Simulation summary

[DFT-r2SCAN] CsCuH2 in C2/c: net moment = 0.00 μB/atom
[DFT-HSE06] spinel HgAl2S4: theoretical least direct gap = 2.37 eV
[a constant relaxation time in r²SCAN with spin-orbit coupling] AgCdGaTe3 in Cm, temperature: 300, doping: 20: Seebeck coefficient with 10²⁰ electrons per cm³ at 300 K from the bands alone = -69 μV/K, Seebeck coefficient with 10²⁰ holes per cm³ at 300 K from the bands alone = 104 μV/K
[r²SCAN, of the electrons alone, at long wavelengths] bismuth oxysulfide (Bi2O2S) in I4/mmm: birefringence = 0.306, refractive index = 3.121
[DFT-r2SCAN] YCo2Ge2 in I4/mmm: largest atomic moment = 0.92 μB, magnetisation = 0.00 T, size of the spin polarisation at Fermi level = 0.0 %, lead of parallel spins over the best other order = -30 meV per magnetic atom
[DFT-r2SCAN] BaCuTeF in P2_1/m: volume = 23.0 Å³/atom
[r²SCAN+rVV10] Li5Hg3 in R-3m: volume = 17.0 Å³/atom
[DFT-r2SCAN] Zr2CN in R-3m: phonon-limited resistivity at 300 K along the best direction in r2SCAN = 12.58 μΩ cm, ratio of the highest to the lowest resistivity by direction in r2SCAN = 1.04, phonon-limited resistivity at 77 K by Ziman's formula in r2SCAN = 0.80 μΩ cm, rise of the phonon-limited resistivity with temperature at 300 K = 0.48 % per K, Drude lifetime of the electrons at 300 K in r2SCAN = 8.9 fs, plasma energy in r2SCAN = 6.55 eV
[r²SCAN+rVV10] AsTeBr in C2/m: density = 5.47 g/cm³, energy above competing phases = 20 meV/atom, cohesive energy = 2.58 eV/atom
[the Bethe-Salpeter equation (on r²SCAN's bands)] Cs4OCl2 in I4/mmm: binding energy of the lowest singlet exciton by the Bethe-Salpeter equation = 0.613 eV, height of the lowest singlet exciton above the lowest triplet = 2.9 meV
[DFT-r2SCAN] stannite copper zinc silicon selenide: mean electron mass = 0.14 m_e
[DFT-HSE06] rhombohedral lanthanum aluminate in R-3c: energy of formation = -3.44 eV/atom; vs measured: formation enthalpy = -1801.6 kJ/mol, or -3.7345 eV/atom (perovskite, 298 K)
[DFT-r2SCAN] NiTiS2 in P-4m2: density = 3.59 g/cm³, cohesive energy = 4.92 eV/atom
[DFT-r2SCAN] boron suboxide (B6O) in R-3m: density = 2.62 g/cm³, energy above competing phases = -41 meV/atom, cohesive energy = 6.47 eV/atom; vs measured: density = 2.601 g/cm³
[DFT-r2SCAN] ErSc3O6 in R3: density = 5.43 g/cm³, energy above competing phases = 46 meV/atom
[DFT-HSE06] Cs2PdF4 in P4/mmm: theoretical band gap = 4.08 eV